Simulation summary

According to PBEsol, PtCu₃ (Pm3̄m) (remark: doubtful) has an avg. Fermi velocity vF of 4.933 10⁵ m/s.